When adsorbed Si2Cl6 on Si-terminated NiSi2(111) carrying 15.6 pre-adsorbed Ni per nm² (slab cell with a surface area of 1.15 nm²) is calculated with r2SCAN+rVV10//rev-vdW-DF2 (remark: the same calculation in rev-vdW-DF2 missed its lab check on clean surfaces; it binds differently on the clean surface), the change in adsorption energy relative to the clean surface (positive = weaker binding) is -0.80 eV.
When SiH3SiH2_ad on the molybdenum (110) facet already bearing Cp ligands at a surface density of 2.3 nm⁻² (slab cell with a surface area of 1.75 nm²) is calculated with rev-vdW-DF2 (remark: this method missed its lab check on clean surfaces; an adsorbate has partly split; an adsorbed state may be short-lived; the clean surface's cell may differ in width), the change in adsorption energy relative to the clean surface (positive = weaker binding) is -1.38 eV.